First-principles data

Sc3HfAl8 [R3m] by r²SCAN => N(E) within ~0.4 eV of EF 0.456 states/eV per atom